Calculated properties

Within optB88-vdW//rev-vdW-DF2, *CH2NH2 decomposition to *CH2 + *NH2 over the Ni/Si-terminated (010) facet of NiSi (lattice constants b < a < c) (remark: not checked against measurements) is found to have a reaction energy at infinite separation of the adsorbed species of -0.47 eV.

Calcium substituting for tin in rutile SnO2 (total magnetization (μB): 3 for q = +1, 2 for q = 0) was studied in r²SCAN (remark: the spin is unsure; one charge would lose its carrier to a band; this method missed its lab check), where its trap level E_t − E_v (1+/0) equals -0.30 eV and its donor ionization energy (1+/0) equals 2.08 eV.

Within rev-vdW-DF2, an ordered monolayer of the phosphonic acid C18H39O3P (R-PO(OH)2 → RPO3H* + H*, R = octadecyl, H* on a surface anion) on bare rutile GeO2(110) (2.8 molecules per nm², 1 per cell) (remark: sensitive to the slab's thickness) is found to have a number of tail bonds in the gauche conformation of 0 per cell, an average number of bonds to the surface of 2 per molecule and an average O–Ge bond length (molecule–surface) of 1.97 Å.

a shorted parallel-plate capacitor made of (0001)-oriented WZ Zn0.67Mg0.33O and (111)-oriented, tantalum-terminated TaC electrodes (monodomain ordered-alloy slab of 8 cation planes, minority cations forming zigzag chains, NaCl-structure TaC strained to be commensurate with the slab) was studied in RPBE on r2SCAN+rVV10 geometries (remark: the same calculation in HSE06 missed its lab check; an interface reacted; a band edge is near the Fermi level in r2SCAN+rVV10, so carriers may spill into the film), where its electron injection barrier at the electrode from which the polarization points away equals -0.09 eV, its n-type Schottky barrier with polarisation pointing towards the interface equals -0.34 eV, its φ_Bp at the interface where P points from the electrode into the film equals 1.94 eV and its E_F − E_V at the interface that the polarisation points towards equals 2.18 eV.

*CCF3 → *CCF2 + *F over Ir(100) was studied in r2SCAN+rVV10//rev-vdW-DF2 (remark: not checked against measurements), where its reaction energy at infinite separation of the adsorbed species equals 0.21 eV.

Within r2SCAN+rVV10, initially bare α-Al2O3(1-102), after adsorbing 1.6 HBr per nm² (1.22 nm² cell) is found to have a vacuum level shift relative to the unmodified surface, referenced to the electrostatic potential deep in the slab of 0.99 eV.

A surface Si atom (bonded to 3 Co and 2 Si, and to In of the adsorbate; level with the adsorbate-free surface's top heavy atom; one of 2 alike) beside reacted InMe3 (split into CH3In (on Co and Si), CH3 (on Co and Si) and CH3 (on Si)) on bare CoSi2(111), ending in a Si-Co-Si trilayer (coverage 0.91 per nm²) was studied in r2SCAN+rVV10 (remark: other products may be lower), where its shortest Si–Co bond equals 2.20 Å, its length of the longest silicon–cobalt bond equals 2.27 Å, its d_min(Si–Si) equals 2.52 Å, its longest Si–Si bond equals 2.55 Å and its Si(surface)-In(adsorbate) bond distance equals 2.71 Å.

the surface reaction CH3CH(CH3)OH_ads → CH3CH(CH2)OH_ads + H_ads on Mo(110) with 1.8 × 10¹⁴ cm⁻² of preadsorbed CH2CHCHCH2 (simulation cell of 1.12 nm² in the surface plane) was studied in RPBE//rev-vdW-DF2 (remark: the layer has a lower arrangement that the search missed; any barrier to entering the layer is left out), where its E_TS − E(gas-phase reactant) equals 1.02 eV.

Ge-doped Σ3 (112)[1-10] symmetric tilt grain boundary of fcc Rh (0.71 nm² per solute atom) was studied in RPBE (remark: only its sign in r2SCAN was checked against measurements), where its Rice-Wang strengthening energy per solute atom (positive = strengthening, negative = embrittling), solute in its most stable site on either fracture surface equals -0.90 eV.

An In atom (with a share of the trapped electrons; neighbours O at 2.06, 2.18 and 2.19 Å; nearest metal In at 2.74 Å; 4.54 Å from the defect) at interstitial H (charge -1; as a hydroxyl; nearest metals Zn at 2.4 Å, Zn at 2.5 Å, Ga at 2.5 Å, In at 2.8 Å and Ga at 3.0 Å) in In-Ga-Zn oxide (amorphous, 2:1:3 metal atomic ratio) was studied in HSE06 ΔSCF on r2SCAN geometries (remark: not checked against measurements; a learned potential made the glass; metals trap two of the electrons, and in HSE06 such forms are almost never as stable as charge +1; includes a lasting rearrangement of the glass; without the cell's charged background, about 0.2 eV higher per unit of positive charge), where its In 3d core-level binding energy shift relative to the In average in the defect-free film equals -0.08 eV.

Within DD-PBE0 on HSE06 geometries, Hf on In's site next to a vacancy of In in bixbyite In2O3 (Ia-3) (charge -1, spin 1/2, on the In site with 6 O at a mean 2.18 Å and the In site with 6 O at a mean 2.19 Å, about C1 symmetry, nucleus: In with 6 O at 2.14 to 2.20 Å, 4.5 Å from the atom with the most spin) (remark: this charge is never the stable one) is found to have a ¹¹⁵In nuclear quadrupole coupling constant of 149 MHz and a local spin population from Voronoi analysis of 0.000 electrons.

Manganese substituting for molybdenum in MoSi2 (I4/mmm) (chemical potentials bounded by the elemental phases or spontaneous vacancy formation, competing compounds not considered) was studied in RPBE on r2SCAN geometries (remark: not checked against measurements; may not be converged with the cell's size), where its solution energy of Mn under Mo-rich conditions, relative to bulk Mn equals 0.88 eV and its solution energy of Mn under Si-rich conditions, relative to bulk Mn equals -0.50 eV.

Within PBE0-D3(BJ) on r2SCAN+rVV10 geometries, the reaction Si-O + NH3 → Si-NH2 + H-O of one molecule with one Si-O bond in vitreous TiSi2O6 (at one 1.66 Å bond between the attacked Si (bonded to 4 O) and the leaving O (bonded to 1 Si and 1 Ti, bond angle 142°), selected for its low transition state) (remark: barely checked against measurements; a learned potential made the glass; other bonds change too; probably about 0.2 eV too low, to judge by coupled cluster on molecules; the search is unsure in glasses with a metal; the highest of 2 saddles; counted from a lower form of the glass) is found to have a ΔE‡ (relative to the separated gas molecule and glass) of -0.07 eV.

the ZrCl4–graphite(0001) adsorption system (0.77 intact molecules per nm²) was studied in r2SCAN+rVV10, where its net charge of the adsorbed species by Bader partitioning equals -0.01 e and its work function change upon adsorption equals 0.11 eV.

Within RPBE on r2SCAN geometries, germanium diffusion by exchange with a vacancy in AlV2C (P6_3/mmc) (Al-site substitutional–vacancy pair, vacancy also on the Al site) (remark: the same calculation in r2SCAN missed its lab check) is found to have a diffusion activation energy at constant vacancy concentration of 0.55 eV.

Within PBE0-D3(BJ) on r2SCAN+rVV10 geometries, the reaction Si-O + H2 → Si-H + H-O of one molecule with one Si-O bond in low-density a-SiO2 (averaged over 3 representative bonds) (remark: the same calculation in r2SCAN+rVV10 missed its lab check on reaction energies; the glass is a bond-switching model; at some sites the attacked bond doesn't fully break) is found to have a Δ_rE relative to the infinitely separated molecule and glass, negative if exoergic of 1.59 eV.